Computed values

## RuCo<sub>2</sub>Si<sub>6</sub> [No. 164]
r²SCAN results
average volume per atom: 13.3 Å³/atom